First-principles data

1. tetragonal Mg<sub>2</sub>SnSiN<sub>4</sub> (I-4, No. 82), neutral Si monovacancy, supercell size: 32 atoms, reference: pure elements: PET-OMat-S+D3(BJ) (machine-learned potential) energy of formation 11.97 eV
2. WSeTe, neutral Se-on-Te antisite defect in a sheet, supercell size: 36 atoms, reference: pure elements: PET-MAD-S 1.6 (machine-learned potential) energy of formation -0.82 eV